Calculated properties

the Co-Ir-Pt compound CoIr6Pt (space group C2/m) was studied in r²SCAN (remark: metallic, and in good metals electrons carry most of the heat), where its ratio of bulk modulus to shear modulus equals 1.79, its compressional wave velocity equals 5.30 km s⁻¹, its transverse sound velocity equals 3.00 km s⁻¹, its mean sound velocity vm equals 3.33 km s⁻¹, its Debye temp. equals 412 K and its lower limit of lattice thermal conductivity equals 1.1 W/(m·K).
Within r2SCAN+rVV10, SrCa2SnTe4 (space group P2/m) is found to have a ratio of bulk modulus to shear modulus of 1.66, a compressional wave velocity of 3.87 km s⁻¹, a transverse sound velocity of 2.24 km s⁻¹, a mean sound velocity vm of 2.48 km s⁻¹, a Debye temp. of 230 K and a lower limit of lattice thermal conductivity of 0.45 W/(m·K).
Within r2SCAN+rVV10, HgAg2GeTeSe3 (space group Cm) is found to have a ratio of bulk modulus to shear modulus of 2.99, a compressional wave velocity of 2.88 km s⁻¹, a transverse sound velocity of 1.39 km s⁻¹, a mean sound velocity vm of 1.56 km s⁻¹, a Debye temp. of 154 K and a lower limit of lattice thermal conductivity of 0.35 W/(m·K).
Within r²SCAN, ScTaRu2 (space group P4/mmm) (remark: metallic, and in good metals electrons carry most of the heat) is found to have a ratio of bulk modulus to shear modulus of 1.95, a compressional wave velocity of 5.73 km s⁻¹, a transverse sound velocity of 3.16 km s⁻¹, a mean sound velocity vm of 3.52 km s⁻¹, a Debye temp. of 417 K and a lower limit of lattice thermal conductivity of 1.1 W/(m·K).
CoBa2B6O12 (space group R-3) was studied in r2SCAN+U, where its ratio of bulk modulus to shear modulus equals 2.16, its compressional wave velocity equals 5.28 km s⁻¹, its transverse sound velocity equals 2.83 km s⁻¹, its mean sound velocity vm equals 3.16 km s⁻¹, its Debye temp. equals 417 K and its lower limit of lattice thermal conductivity equals 1.2 W/(m·K).
the Ca-Pd-In compound Ca5Pd4In (space group P4/mmm) was studied in r²SCAN (remark: metallic, and in good metals electrons carry most of the heat), where its ratio of bulk modulus to shear modulus equals 2.65, its compressional wave velocity equals 3.89 km s⁻¹, its transverse sound velocity equals 1.95 km s⁻¹, its mean sound velocity vm equals 2.18 km s⁻¹, its Debye temp. equals 229 K and its lower limit of lattice thermal conductivity equals 0.54 W/(m·K).
HfPtGe (space group Pnma) was studied in r²SCAN (remark: metallic, and in good metals electrons carry most of the heat), where its ratio of bulk modulus to shear modulus equals 2.18, its compressional wave velocity equals 4.56 km s⁻¹, its transverse sound velocity equals 2.43 km s⁻¹, its mean sound velocity vm equals 2.72 km s⁻¹, its Debye temp. equals 316 K and its lower limit of lattice thermal conductivity equals 0.80 W/(m·K).
Zr6CP2 (space group C2/m) was studied in r²SCAN (remark: metallic, and in good metals electrons carry most of the heat), where its ratio of bulk modulus to shear modulus equals 1.84, its compressional wave velocity equals 6.21 km s⁻¹, its transverse sound velocity equals 3.49 km s⁻¹, its mean sound velocity vm equals 3.88 km s⁻¹, its Debye temp. equals 439 K and its lower limit of lattice thermal conductivity equals 1.1 W/(m·K).
Mg2Pd5P2 (magnesium palladium phosphide) (space group P4/mmm) was studied in r²SCAN (remark: metallic, and in good metals electrons carry most of the heat), where its ratio of bulk modulus to shear modulus equals 2.91, its compressional wave velocity equals 5.13 km s⁻¹, its transverse sound velocity equals 2.49 km s⁻¹, its mean sound velocity vm equals 2.80 km s⁻¹, its Debye temp. equals 336 K and its lower limit of lattice thermal conductivity equals 0.91 W/(m·K).
BaIr2Zn (space group R3m) was studied in r²SCAN (remark: metallic, and in good metals electrons carry most of the heat), where its ratio of bulk modulus to shear modulus equals 2.70, its compressional wave velocity equals 3.64 km s⁻¹, its transverse sound velocity equals 1.81 km s⁻¹, its mean sound velocity vm equals 2.03 km s⁻¹, its Debye temp. equals 211 K and its lower limit of lattice thermal conductivity equals 0.49 W/(m·K).
Nd3Si2O8Cl (space group Pnma) was studied in r²SCAN, where its ratio of bulk modulus to shear modulus equals 2.29, its compressional wave velocity equals 5.97 km s⁻¹, its transverse sound velocity equals 3.14 km s⁻¹, its mean sound velocity vm equals 3.51 km s⁻¹, its Debye temp. equals 426 K and its lower limit of lattice thermal conductivity equals 1.1 W/(m·K).
Within r²SCAN, the Zr-Zn-Al compound Zr2Zn3Al3 (space group Pmmm) (remark: metallic, and in good metals electrons carry most of the heat) is found to have a ratio of bulk modulus to shear modulus of 1.33, a compressional wave velocity of 6.21 km s⁻¹, a transverse sound velocity of 3.80 km s⁻¹, a mean sound velocity vm of 4.20 km s⁻¹, a Debye temp. of 490 K and a lower limit of lattice thermal conductivity of 1.2 W/(m·K).